Computed values

At the optB88-vdW level, a neutral Pt vacancy (10-fold site) in GeNi₅Pt₃Si₃ (No. 6) (24-atom cell, chemical potentials of the pure elements) (remark: doubtful: it includes the strain energy of another functional's geometry) shows a ΔE_f of 0.61 eV.

According to HSE12s, the (100) surface of Li4OBr2 (I4/mmm) (7.8 Å film) has an ionization potential of 6.97 eV.

At the mBEEF level, the (100) facet of CuGaSi₂Sr (No. 119) (8.5 Å thick) (remark: doubtful: it includes the strain energy of another functional's geometry) shows a surface energy γ of 0.77 J m⁻².

At the r2SCAN meta-GGA level, the (110) surface of Fe4Al3Si (P4/mmm) (7.9 Å film) (remark: doubtful: it includes the strain energy of another functional's geometry) shows a surface energy γ of 1.80 J m⁻².

At the r2SCAN meta-GGA level, La₄PS₂Se (No. 119) shows a heat of formation of -2.28 eV/atom.

According to HISS, a Br substitutional on Te in SeTeY₂ (No. 99) (substitution level 1/8) has an electronic DOS in a window of about ±0.4 eV centered on the Fermi energy of 0.371 states/eV per atom.

At the DFT-LDA level, a Si substitutional on N in CKNO (No. 160) (substitution level 1/16) (remark: doubtful: it includes the strain energy of another functional's geometry) shows a substitution energy E_sub of 4.77 eV.

At the DFT (PBEsol) level, SnSeO5 (C2/c) shows a median energy of optical transitions of 7.944 eV.

At the r2SCAN+D3(BJ) level, a Zn substitutional on In (site 5 of 5) in Ga₃In₅Se₈ (No. 156) (substitution level 1/15) shows a substitution energy E_sub of 0.83 eV.

At the DFT-LDA level, BiN₂SbSr₆ (No. 225) (remark: doubtful: the gap is so narrow that the bands may be inverted) shows a hole effective mass (harmonic mean over directions) of 0.141 mₑ.

At the SCAN+rVV10 level, HfMoN (No. 156) shows an electronic DOS in a window of about ±0.4 eV centered on the Fermi energy of 0.351 states/eV per atom.

At the HSE06 hybrid DFT level, the (112̄0) facet of CN₄Y₅ (No. 166) (6.9 Å thick) shows an ionization potential of 3.07 eV.

At the r2SCAN meta-GGA level, the (100) facet of Al₃Ru₄W (No. 139) (10.6 Å thick) shows an electronic DOS in a window of about ±0.2 eV centered on the Fermi energy of 0.510 states/eV per atom.

According to r2SCAN meta-GGA, a neutral Ni vacancy (site 1 of 5) in GeNi₅PtSi₅ (No. 6) (24-atom cell, chemical potentials of the pure elements) has a ΔE_f of 1.85 eV.

At the MS-PBEl level, a Pd substitutional on Al in beta1-AlCu₃ (No. 225) (substitution level 1/8) shows an electronic DOS in a window of about ±0.4 eV centered on the Fermi energy of 0.267 states/eV per atom.

At the r2SCAN meta-GGA level, As substituting for Ge (next to 6 Pd and 3 Sc) in ScPdGe (P31m) (1 in 9) shows an electronic DOS in a window of about ±0.4 eV centered on the Fermi energy of 0.513 states/eV per atom.